Calculated properties

- largely disordered La on amorphous HfSiO4 with 4.5 O/nm² between them: r²SCAN (remark: a learned potential made the glass) Φm,vac (separated metal slab) 2.707 eV